DFT results

Cs2BiSb (P212121)
functional: r2SCAN
theoretical bandgap: 0.6 eV

orthorhombic BaAu2SiSe4 (I222, no. 23)
functional: r2SCAN+rVV10
net magnetization: 0.0 μB/atom

trigonal HfSi2As2S2 (P-3m1, no. 164), temperature: 300
functional: Boltzmann equation in the hybrid HSE06+D3
orientationally averaged κ_ph at T = 300 K from the BTE with HSE06 force constants: 25.81 W m-1 K-1
lattice thermal conductivity along the least conductive direction at 300 K (BTE, HSE06): 2.10 W m-1 K-1
lattice thermal conductivity anisotropy ratio κ_max/κ_min at 300 K (BTE, HSE06): 17.93
average phonon linewidth-to-frequency ratio at 300 K from the Boltzmann transport equation with HSE06: 1.08 %
off-diagonal fraction κ_OD/κ_L at 300 K from phonon Boltzmann transport at the HSE06 level: 0.25 %

cubic Nb6PtAl (Pm-3, no. 200), (111)-oriented surface
functional: r2SCAN
specific surface energy: 2.3 J m-2

orthorhombic InAlO3 (Pnma, no. 62)
functional: r2SCAN
B_0: 164 GPa

MoRuB4 (Pmmn), spin-orbit: if heavy
functional: r2SCAN
phonon-limited resistivity at 300 K along the most conductive direction (r2SCAN, with any spin-orbit correction): 5.39 μΩ cm
maximum-to-minimum directional resistivity ratio from r2SCAN with any spin-orbit coupling correction: 7.13
ρ_ph(77 K) from Ziman's resistivity formula: 0.66 μΩ cm
relative increase in electron-phonon resistivity with temperature at 300 K in r²SCAN (spin-orbit correction included, if any): 0.478 % per K
τ_Drude (300 K, r2SCAN, SOC-corrected where applicable): 22.1 fs
Drude plasma frequency from r2SCAN, SOC-corrected where applicable: 4.51 eV

rhombohedral Cs3B7O12 (R3m, no. 160)
functional: PBEsol
ΔH_f: -2.3 eV per atom

rhombohedral Fe3Ni (R-3m, no. 166)
functional: r2SCAN
ΔH_f: 0.0 eV per atom

orthorhombic Hg2Se (Cmcm, no. 63), (111)-oriented surface
functional: r2SCAN+D4
specific surface energy: 0.3 J m-2

tetragonal FeAl2O4 (I41/amd, no. 141), temperature: 300
functional: r2SCAN+U
four-phonon scattering fraction for heat-carrying modes at 300 K from the Boltzmann transport equation with r2SCAN+U: 5.7 %
Λ_50 (r2SCAN+U phonon BTE, 300 K): 53.4 nm

hexagonal TiTaN2 (P63/mmc, no. 194)
functional: r2SCAN
average interband ε_2 from 800 to 2500 nm: 27.9
average 700–1350 nm optical absorption per particle volume for a small spherical nanoparticle in water: 6.7 μm² per μm³
average 400–700 nm optical absorption per particle volume for a small spherical nanoparticle in water: 20.3 μm² per μm³

monoclinic LiMgGa2AlTe4 (P21/c, no. 14)
functional: r2SCAN+rVV10
B_0: 37 GPa

orthorhombic Ba3CeSe7 (Imm2, no. 44)
functional: AMSET without the carriers' screening of phonons (r2SCAN's bands fitted to HSE06's, with spin-orbit coupling)
μ_h (AMSET, 600 K): 1 cm²/(V s)
p-type PF_max (AMSET, 600 K): 1.5 μW/(cm K²)
thermoelectric power from AMSET for 10¹⁹ holes/cm³ at 600 K: 523 uV/K
figure of merit zT at 600 K and optimal hole doping, using an assumed value of κ_l: 0.09
AMSET hole mobility along the second-best axis at 600 K: 1 cm²/(V s)
polar optical phonon scattering rate of holes in the pure crystal at 600 K: 585.8 per ps

orthorhombic Y3Ta3NiOsIr4Sb6 (Pmm2, no. 25)
functional: r2SCAN
modulus of rigidity: 69 GPa
Young's modulus: 179 GPa

cubic HgCd3S4 (P-43m, no. 215)
functional: full matrix elements in PBEsol, on HSE06's bands
full-matrix-element electron mobility: 510 cm²/(V s)

trigonal SrFe4O7 (P312, no. 149)
functional: r2SCAN
modulus of rigidity: 52 GPa
Young's modulus: 138 GPa

cubic Ir4Pt4BeSi3 (P-43m, no. 215)
functional: r2SCAN
slope of wavenumber versus pressure for the highest mode at the Brillouin zone centre: 3.93 cm⁻¹ per GPa
mode Grüneisen parameter of the highest-frequency zone-center phonon: 2.10
pressure-induced shift rate of the highest-frequency Raman peak: 3.93 cm⁻¹ per GPa
γ_min for Γ-point modes with ω > 50 cm⁻¹: 0.68
bulk modulus from hydrostatic compression: 248 GPa
highest zone-centre vibrational wavenumber excluding the longitudinal-optical (LO) shift: 465 cm-1

trigonal GaGeCN (P3m1, no. 156)
functional: r2SCAN
mass density: 5.97 g/cm3
ΔE vs. competing phases: 219 meV/atom
cohesive energy: 4.87 eV per atom

monoclinic Sc4HfTiN6 (C2/m, no. 12)
functional: r2SCAN
modulus of rigidity: 183 GPa
Young's modulus: 436 GPa

trigonal Co3Te4I2 (P-3m1, no. 164)
functional: r2SCAN+D4
largest atom-resolved magnetic moment: 0.61 μB
μ_0M: 0.00 T
spin polarization ratio at the Fermi energy (absolute value): 0.00 %
energy by which FM order is favored over the best competing order: -5 meV per magnetic atom

rhombohedral Ta2Si2P5 (R3m, no. 160)
functional: r2SCAN+rVV10
ΔH_f: -0.5 eV per atom

orthorhombic Y2TeS2 (Immm, no. 71)
functional: r2SCAN+rVV10
theoretical bandgap: 2.1 eV

triclinic La4O4(Se2)(SeO3) (P-1, no. 2)
functional: r2SCAN
net magnetization: 0.0 μB/atom

monoclinic BiSbTe3 (C2/m, no. 12)
functional: r2SCAN+rVV10
net magnetization: 0.0 μB/atom

monoclinic BiScTe3 (C2/c, no. 15), (110)-oriented surface
functional: r2SCAN+D4
specific surface energy: 0.3 J m-2

rhombohedral BiScSe3 (R3m, no. 160)
functional: vdW-DF-cx
ΔH_f: -1.0 eV per atom

Sc4AsSe4 (I4/m)
functional: r2SCAN, with independent particles
k_film(365 nm): 1.29
index of refraction of the film at 365 nm: 2.73

rhombohedral Ni4MnO5 (R-3m, no. 166)
functional: r2SCAN+U
B_0: 201 GPa

hexagonal CsBiO3 (P63/mmc, no. 194)
functional: r2SCAN+rVV10
mass density: 6.15 g/cm3
ΔE vs. competing phases: 118 meV/atom
cohesive energy: 3.56 eV per atom

orthorhombic HfNbMoGa2 (Cmmm, no. 65)
functional: r2SCAN
mean atomic volume: 17 Å³ per atom

ZnGa2ON2 (P3m1), temperature: 300, grain: 20
functional: HSE06
lattice thermal conductivity along the most conductive direction at 300 K from the Boltzmann transport equation with HSE06: 63.63 W m-1 K-1
mean lattice contribution to the thermal conductivity at 300 K with all elements monoisotopic (Boltzmann equation, HSE06): 63.72 W m-1 K-1
4ph share of the total scattering rate of heat-carrying phonons at 300 K (HSE06 phonon BTE): 4.8 %
MFP below which phonons contribute 50% of κ_lat at 300 K (HSE06, BTE): 202.3 nm
lattice thermal conductivity κ_a at 300 K (Boltzmann transport, HSE06 hybrid functional): 63.63 W m-1 K-1
phononic thermal conductivity κ_ph parallel to the crystallographic b axis at 300 K from the BTE at the HSE06 level: 63.63 W m-1 K-1

rhombohedral B6TeO12 (R-3, no. 148)
functional: r2SCAN
remark: with a line 77% as strong at 267 cm⁻¹
wavenumber of the most intense Raman band in the region above 50 cm⁻¹: 304 cm-1